Simulation summary

vdW-DF-cx gives TiIn intermetallic (space group Pm-3m, no. 221) (at the lattice parameters of HfIn) an average DOS within approximately ±0.2 eV of the Fermi level of 1.385 states/eV per atom, a spin polarisation of the electronic states near the Fermi level of 26.28 % and a largest local spin magnetic moment μ_spin of 0.642 μ_B.
DFT (r2SCAN) gives HfWN (hafnium tungsten nitride) (space group Cm, no. 8) an average DOS within approximately ±0.2 eV of the Fermi level of 0.293 states/eV per atom.